Calculated properties

At the rev-vdW-DF2 level, MoReS4 (P-6m2, No. 187) (on the lattice of MoReSe4) shows a DOS within ~0.2 eV of EF of 0.480 states/eV per atom.
According to PBE, NaLaTi2O6 (P4/mmm, No. 123) (remark: doubtful) has an electron band mass of 0.64 m_0.
At the r2SCAN+rVV10 level, ZrVSe2Te2 (Pm, No. 6) (+6.75% shear strain between [010] and [001]) shows a DOS within ~0.2 eV of EF of 0.385 states/eV per atom, a spin polarization near EF of 59.03 %, a largest local spin magnetic moment μ_spin of 1.681 μB, a ΔE vs. the undeformed cell of 9.773 meV atom⁻¹ and a τ of 1.726 GPa.
At the PBE level, ordered In0.5Ga0.5Sb0.25P0.75 (Cmm2, No. 35) (+5.4% shear strain between [100] and [010]) shows a calculated energy band gap of 0.00 eV.
According to LDA, In2PBr (R3m, No. 160) has an electron band mass of 0.22 m_0.
According to rVV10, ordered Si0.5Ge0.125Sn0.375 (P2, No. 3) has a DOS within ~0.2 eV of EF of 0.039 states/eV per atom.
At the r2SCAN level, a sheet of V2S3Se (+2% biaxial strain in its plane) (remark: doubtful) shows a valence band maximum below the vacuum level of 5.98 eV.
According to PET-OMat-S (machine-learned potential), huntite-type LaFe3B4O12 (+1.5% biaxial strain in the (0001) plane) (remark: not the ground state) has a ΔE vs. the undeformed cell of 5.093 meV atom⁻¹ and a direction-averaged in-plane stress σip (positive for tension) of 5.095 GPa.